Computed values

r2SCAN ΔSCF on r2SCAN+rVV10 geometries predicts that an F atom (bonded to Mo, and to Ru of the surface; F-Mo 1.98 Å, F-surface Ru 2.15 Å; one of 3 alike) of intact adsorbed MoF6 on bare Ru(0001) (coverage 0.99 per nm²) (remark: not checked against measurements; at best metastable, as a reacted form is lower) has a F 1s binding energy plus the adsorbate-free surface's work function minus the 1s binding energy of F bonded to Mo in gaseous MoF6 of -4.14 eV, a ΔBE_initial(F 1s) vs. F bonded to Mo in MoF6(g), with Φ of the adsorbate-free surface added of -1.26 eV and a final-state contribution to the F 1s core-level shift relative to F bonded to Mo in gas-phase MoF6, with the work function of the adsorbate-free surface added of -2.88 eV.
r2SCAN ΔSCF on r2SCAN+rVV10 geometries predicts that an F atom (bonded to Si of the surface) of reacted F2 (split into F (on Si) and CH3F (with CH3 from the slab, with no bond to the surface)) on α-cristobalite SiO2(101) surface with 2.4 OSi(CH3)3 and 2.4 OH groups per nm² (at a coverage of 0.61/nm²) (remark: not checked against measurements; one of several forms of this termination; other products may be lower) has a F 1s binding energy shift relative to F bonded to F in gas-phase F2 of -5.49 eV, an initial-state part of the F 1s XPS chemical shift relative to fluorine bonded to one neighboring fluorine in F2 vapor of -3.75 eV and a ΔBE_final-state(F 1s) relative to F bonded to F in F2(g) of -1.74 eV.
PBEsol ΔSCF on r2SCAN+rVV10 geometries gives an F atom (bonded to Xe, and to Al of the surface) of intact adsorbed XeF2 on amorphous Al2O3 surface at a coverage of 7.2 F atoms per nm² (at a coverage of 0.90/nm²) (remark: not checked against measurements; one small patch, and a learned potential made the glass; the surface is metastable, as it has a lower form; at best metastable, as a reacted form is lower; less sure, as electrons probably drifted into a level that the hole pulls down) a F 1s binding energy shift relative to F bonded to Xe in gas-phase XeF2 of 1.22 eV.
PBEsol ΔSCF on r2SCAN+rVV10 geometries gives an F atom (bonded to Si of the surface; one of 3 alike) of reacted SF6 (split into F3S (on Si) and 3 × F (on Si)) on bare Si(100), with buckled dimers (p(2×2)) (coverage 0.85 per nm²) (remark: not checked against measurements; other products may be lower) a F 1s binding energy shift relative to F bonded to S in gas-phase SF6 of -4.38 eV.
r2SCAN ΔSCF on r2SCAN+rVV10 geometries predicts that an F atom (bonded to Si, and to Hf of the surface; one of 2 alike) of intact adsorbed SiF4 on monoclinic HfO2(-111) hydroxylated to 2.3 bridged and 2.3 terminal OH groups/nm² (at a coverage of 0.76/nm²) (remark: not checked against measurements) has a F 1s binding energy shift relative to F bonded to Si in gas-phase SiF4 of -3.82 eV, an initial-state component of the F 1s binding energy shift with respect to F bound to Si in gaseous SiF4 of -1.60 eV and a final-state relaxation contribution to the F 1s chemical shift from fluorine bonded to silicon in the free SiF4 molecule of -2.22 eV.
r2SCAN ΔSCF on r2SCAN+rVV10 geometries predicts that an F atom (bonded to 3 Mo of the surface; one of 6 alike) of reacted SF6 (split into S (on Mo) and 6 × F (on Mo)) on clean Mo(110) surface (at a coverage of 0.89/nm²) (remark: not checked against measurements; other products may be lower) has a F 1s binding energy plus the adsorbate-free surface's work function minus the 1s binding energy of F bonded to S in gaseous SF6 of -5.58 eV, a ΔBE_initial(F 1s) vs. F bonded to S in SF6(g), with Φ of the adsorbate-free surface added of -1.40 eV and a final-state contribution to the F 1s core-level shift relative to F bonded to S in gas-phase SF6, with the work function of the adsorbate-free surface added of -4.18 eV.
RPBE ΔSCF on r2SCAN+rVV10 geometries gives an F atom (bonded to Mo) of intact adsorbed MoF6 on bare, unpassivated (110) RuAl (at a coverage of 1.00/nm²) (remark: not checked against measurements; partly dissociated, with a bond stretched by over 18%; at best metastable, as a reacted form is lower) a F 1s binding energy plus the adsorbate-free surface's work function minus the 1s binding energy of F bonded to Mo in gaseous MoF6 of -5.16 eV.
r2SCAN ΔSCF predicts that F on O's site next to F on O's site in HfZrO4 (Pc) (polar orthorhombic phase, Hf and Zr in alternate (001) planes, charge -2, on the O site with 2 Zr at 2.04 to 2.16 Å and 1 Hf at 2.13 Å and the O site with 2 Zr at 2.03 to 2.16 Å and 1 Hf at 2.13 Å, atom: F with 1 Hf at 2.10 Å, 2 Zr at 2.12 to 2.31 Å, 4 O at 2.45 to 2.72 Å and 1 F at 2.53 Å, part of the defect) (remark: such values missed their lab check, which had only other elements) has a F 1s core-level shift with respect to F_O in the +1 charge state of -0.64 eV, an initial-state component of the F 1s XPS chemical shift, referenced to fluorine substituting for oxygen in the +1 charge state of -0.48 eV and a core-hole screening contribution to the F 1s binding-energy shift with respect to substitutional F_O with charge +1 of -0.16 eV.
RPBE ΔSCF on r2SCAN+rVV10 geometries gives an F atom (bonded to Mo; 3.9 Å above the adsorbate-free surface's top heavy atom) of intact adsorbed MoF6 on bare, unpassivated (100) TiN (at a coverage of 0.86/nm²) (remark: not checked against measurements) a F 1s binding energy plus the adsorbate-free surface's work function minus the 1s binding energy of F bonded to Mo in gaseous MoF6 of -7.39 eV.
r2SCAN ΔSCF predicts that the Al_Ge–F_i pair in diamond-cubic Ge (at the measured lattice, charge 0, atom: F with 1 Al at 1.74 Å and 1 Ge at 1.90 Å, part of the defect) (remark: such values missed their lab check, which had only other elements; one k-point can split like atoms by about 0.3 eV) has a F 1s core-level binding energy shift relative to interstitial F in charge state -1 of 4.16 eV, an initial-state contribution to the F 1s core-level shift relative to interstitial F in charge state -1 of 3.31 eV and a F 1s XPS shift due to final-state effects (referenced to interstitial fluorine in the -1 charge state) of 0.85 eV.
RPBE ΔSCF on r2SCAN+rVV10 geometries predicts that an F atom (bonded to B, and to Ir of the surface) of intact adsorbed BF3 on Ir(111) slab with a p(2×2) array of O adatoms in threefold fcc positions (¼ monolayer) (at a coverage of 0.98/nm²) (remark: not checked against measurements; a bond of the surface opens) has a F 1s binding energy plus the adsorbate-free surface's work function minus the 1s binding energy of F bonded to B in gaseous BF3 of -4.81 eV.
r2SCAN ΔSCF on r2SCAN+rVV10 geometries predicts that an F atom (bonded to Ta of the surface; F-surface Ta 1.88 Å) of reacted hexafluorobutadiene (split into C4F2 (on N and Ta) and 4 × F (on Ta)) on clean, distorted cubic TaN(100) surface (at a coverage of 0.65/nm²) (remark: not checked against measurements; the thin slab distorts; the surface is metastable, as it has a lower form; the slab is probably too thin, so it may be 0.4 eV off; other products may be lower) has a F 1s core-electron binding energy (CEBE) shift vs. isolated C4F6 (F attached to C, 1.31 Å from the adjacent heavy atom), with the work function of the surface without adsorbate added of -6.83 eV, an initial-state part of the F 1s shift (relative to F bonded to C in gaseous C4F6, 1.31 Å from its heavy neighbour, after adding the adsorbate-free surface's work function) of -3.48 eV and a final-state (screening) part of the F 1s shift (relative to F bonded to C in gaseous C4F6, 1.31 Å from its heavy neighbour, after adding the adsorbate-free surface's work function) of -3.35 eV.